Simulation summary

CaHfV2O8 [I-4m2], at T = 300 K by r2SCAN → lattice thermal conductivity κL 4.6 W/m·K, lattice thermal conductivity without isotope scattering 4.6 W/m·K, κL at 100 nm grain size 3.7 W/m·K, phonon thermal diffusivity Dph 1.9 mm²/s, constant-volume heat capacity 2.44 MJ/(m³ K), heat-capacity-weighted anharmonic linewidth-to-frequency ratio in percent 3.0
Rb3BP2 [C2/c], at 300 K by r2SCAN+rVV10 → lattice thermal conductivity κL 0.73 W/m·K, lattice thermal conductivity without isotope scattering 0.73 W/m·K, κL at 100 nm grain size 0.59 W/m·K, phonon thermal diffusivity Dph 0.63 mm²/s, constant-volume heat capacity 1.16 MJ/(m³ K), heat-capacity-weighted anharmonic linewidth-to-frequency ratio in percent 5.8
BaMg2Bi2 [P-3m1], at T = 600 K by r2SCAN+rVV10 → κ_lat (a axis) 3.1 W/m·K, κL,b 3.1 W/m·K, lattice part of the thermal conductivity along c 2.9 W/m·K
CuMg2(AsO4)2 [P-1], at T = 300 K by r2SCAN → lattice thermal conductivity κL 11 W/m·K, lattice thermal conductivity without isotope scattering 11 W/m·K, κL at 100 nm grain size 7.1 W/m·K, phonon thermal diffusivity Dph 4.5 mm²/s, constant-volume heat capacity 2.48 MJ/(m³ K), heat-capacity-weighted anharmonic linewidth-to-frequency ratio in percent 1.4
SrAlIO6 [P-31c], at T = 300 K by r2SCAN → lattice thermal conductivity κL 8.7 W/m·K, lattice thermal conductivity without isotope scattering 8.8 W/m·K, κL at 100 nm grain size 5.9 W/m·K, phonon thermal diffusivity Dph 3.9 mm²/s, constant-volume heat capacity 2.22 MJ/(m³ K), heat-capacity-weighted anharmonic linewidth-to-frequency ratio in percent 1.0
CmCl3 [P63/m], at 600 K by r2SCAN → lattice thermal conductivity κL 1.1 W/m·K, lattice thermal conductivity without isotope scattering 1.1 W/m·K, κL at 100 nm grain size 0.92 W/m·K, phonon thermal diffusivity Dph 0.66 mm²/s, constant-volume heat capacity 1.62 MJ/(m³ K), heat-capacity-weighted anharmonic linewidth-to-frequency ratio in percent 6.7
SrCuScTe2Se [Cmcm], at T = 300 K by r2SCAN+rVV10 → κ_lat (a axis) 3.2 W/m·K, κL,b 1.6 W/m·K, lattice part of the thermal conductivity along c 2.1 W/m·K
MgNiO2 [I41/amd], at 300 K by r2SCAN+U → lattice thermal conductivity κL 38 W/m·K, lattice thermal conductivity without isotope scattering 39 W/m·K, κL at 100 nm grain size 13 W/m·K, phonon thermal diffusivity Dph 11 mm²/s, constant-volume heat capacity 3.47 MJ/(m³ K), heat-capacity-weighted anharmonic linewidth-to-frequency ratio in percent 1.0